Simulation summary

Calculations on a 5-layer stack of WSe2 in AbA BcB CbC BaB AcA stacking (sites lettered from the bottom, anions in capitals) with rev-vdW-DF2 with spin-orbit coupling (remark: not checked against measurements) yield a valence band maximum at the K point with respect to the top-surface vacuum level of -5.085 eV, a layer 1 contribution to the VBM (layers counted from the bottom) of 0.00 %, a layer 2 contribution to the VBM (layers counted from the bottom) of 0.00 %, a layer 3 contribution to the VBM (layers counted from the bottom) of 0.00 %, a layer 4 contribution to the VBM (layers counted from the bottom) of 1 % and a layer 5 contribution to the VBM (layers counted from the bottom) of 99 %.
With HSE06, we obtain for Se-decorated O vacancy near the interface of amorphous SiO2 on amorphous InGaZnO4 (interface model 2) (0.5 Å into the amorphous InGaZnO4 from interface 1) (remark: one site in one model) a net magnetic moment (spin only) in charge state 0 of 0.00 μB, a d(Se–Si), shortest bond of the Se atom, q = 0 of 2.325 angstrom and an IAO charge on the selenium atom (q = 0) of -0.67 e.
With rev-vdW-DF2, we obtain for Ge substituting for one Mo atom at a depth of 1.7 Å in Si-terminated hexagonal MoSi2(10-11) (Ge relaxes off the site) (remark: this method missed its lab check on pure metals) a Ge_Mo defect formation energy with chemical potentials from solid Ge and solid Mo of 1.74 eV and an E_seg (vs. equivalent site 4.6 Å deep, negative when this site is preferred) of -2.78 eV.
With r2SCAN + a Boltzmann size-effect model, we obtain for delta-AuSn ((0001) top surface, current in that plane and perpendicular to [11-20], single crystal with fully diffuse surfaces) (remark: not checked against measurements; its bulk resistivity comes from a calculation that missed its lab check) a ρ(295 K) of a square wire, w = h = 5 nm of 33.7 μΩ-cm, a ρ(295 K) of a square wire, w = h = 10 nm of 22.1 μΩ-cm and a ρ(295 K) of a square wire, w = h = 20 nm of 16.3 μΩ-cm.
With HSE06 ΔSCF on r2SCAN geometries, we obtain for an O atom (neighbours Zn at 2.00 Å (which has 5 O), In at 2.16 Å (6 O), In at 2.20 Å (6 O), In at 2.21 Å (6 O); 3.61 Å from the defect) at an O vacancy holding one H (charge -1; as H on metal; the missing O was bonded to 4 In; nearest metals In at 1.7 Å, In at 2.2 Å, In at 2.3 Å, In at 2.6 Å and In at 3.7 Å) in amorphous In-Ga-Zn-O (In:Ga:Zn = 5:1:6) (remark: not checked against measurements; a learned potential made the glass; it may ionize in a larger cell; metals trap two of the electrons, and in HSE06 such forms are almost never as stable as charge +1; without the cell's charged background, about 0.2 eV higher per unit of positive charge) a ΔBE(O 1s) relative to the O mean in the defect-free film of -0.56 eV.
With ωB97M-V//ωB97X-D3(BJ), we obtain for gaseous Sr(OH) (name: hydroxostrontium) (remark: not checked against measurements) an ionization energy without geometry relaxation of 5.06 eV, an adiabatic ionisation energy of 5.00 eV, a vertical first electron affinity of 0.75 eV, an adiabatic electron affinity of 0.78 eV and a vertical detachment energy of the anion of 0.80 eV.
Calculations on interstitial hydrogen near the SiO2/Si(110) heterointerface (5.2 Å into the amorphous SiO2 from interface 2, bonded to 1 O at charge +1, bonded to 1 Si at charge -1) with TASK (remark: one site in one model; a lower state of another sort isn't counted; its depth differs with its charge; the same calculation in HSE06 missed its lab check) yield a U_eff (q = 0) of -1.16 eV.
Calculations on a Ga atom (bonded to 4 O at 1.84 to 1.90 Å) in amorphous In-Ga oxide (In:Ga = 1:1) (defect-free, quenched sample 4) with LAK on r2SCAN geometries (remark: such values missed their lab check; a learned potential made the glass; the sign means little, as η is near 1) yield a C_Q (e²qQ/h) of ⁷¹Ga of 6.9 MHz.
Calculations on the chlorine–vacancy complex (Cl_{i}–V_{Si}) in diamond cubic Si (Fd-3m) (net spin 1 μB at charge +2 and 0 μB at charge +1) with r2SCAN (remark: may be a broken-symmetry spin state; one charge would lose its carrier to a band) yield a total mass-weighted distortion ΔQ (+2/+1) of 1.17 amu^½ Å and a maximum displacement of any atom between the q = +2 and q = +1 geometries of 0.15 angstrom.
Calculations on the reaction La(py)* + 3 F* → La vacancy + LaF3(py)(g) (py = pyridine) at a top La atom (originally bonded to 9 F) on LaF3 (0001) (1.33 nm² cell) with ωB97M-V//r2SCAN+rVV10 (remark: not checked against measurements) yield an energy required for desorption of the etch product of 6.36 eV.
Calculations on the reaction O-H* + Ru(EtCp)2 → O-Ru(EtCp)* + EtCpH (Ru(EtCp)2 = bis(ethylcyclopentadienyl)ruthenium) at a full inhibitor layer of (dimethylamino)trimethylsilane (bound by SiMe3(NMe2) + H* → SiC3H9* + C2H7N; 2.5 per nm²), less one molecule per cell, on non-crystalline RuO2 skin on Ru(0001) carrying 3.8 OH groups per nm² (native oxide of ruthenium, modelled) (1.57 nm² cell, gas at 10 Pa) with transition-state theory on rev-vdW-DF2//r2SCAN+rVV10 (remark: not checked against measurements; an unconfirmed saddle; its electronic state is in doubt; one patch of a glass that a learned potential made; the separated products may be too high; with estimated vibrations) yield a log10(net TOF / s⁻¹) at 150 °C, without competing reactions of -22.5, a log10(net TOF / s⁻¹) at 250 °C, without competing reactions of -18.6 and a log10(net TOF / s⁻¹) at 350 °C, without competing reactions of -15.9.
With r2SCAN+rVV10, we obtain for an interstitial zinc atom (Zn_{i}) in rhombohedral MoS2 a QTAIM charge of the Zn atom with the defect in the +2 charge state of 1.08 e, a QTAIM charge of the Zn atom with the defect in the +1 charge state of 0.97 e and a QTAIM charge of the Zn atom with the defect in the 0 charge state of 0.86 e.
With r2SCAN, we obtain for a Zn atom (neighbours O at 1.96, 1.97, 1.97 and 2.38 Å; nearest metal In at 3.04 Å; 2.77 Å from the defect) at an O vacancy (charge +2; the missing O was bonded to 1 Ga and 2 Zn; nearest metals Zn at 2.2 Å, Ga at 2.5 Å, Zn at 2.8 Å, Ga at 3.1 Å and Ga at 3.5 Å) in amorphous form of InGaZnO4 (remark: such values missed their lab check; a learned potential made the glass) a C_Q(⁶⁷Zn) of 45.3 MHz and an EFG asymmetry parameter η of 0.31.
With PBE0-D3(BJ)//ωB97X-D3(BJ), we obtain for the gas-phase dissociative electron attachment e⁻ + iPr-fmd → CH3CHNCHNCH(CH3)2⁻ + CH3 (parent molecule: the neutral radical of the N,N'-diisopropylformamidinato ligand) (remark: not checked against measurements) a thermochemical threshold Eth(0 K) of 1.10 eV.
Calculations on an O atom (bonded to 2 In and 1 Zn at 2.03 to 2.24 Å) in amorphous In-Ga-Zn-O (In:Ga:Zn = 3:1:2) (defect-free, quenched sample 2) with r2SCAN with semicore states (remark: such values missed their lab check; a learned potential made the glass) yield a ¹⁷O quadrupolar coupling constant C_Q of -2.48 MHz.
Calculations on Ti(HI)(NH) adsorbed on N/Ti-terminated TiN(100) with rev-vdW-DF2 yield an internal N-H bond length of the adsorbate of 1.02 angstrom.